Computed values

Q: What does PW91 give for AgCu2Al (P3m1) (at 7.5 GPa)?
A: The density of states within about 0.4 eV of the Fermi level is 0.252 states/eV per atom.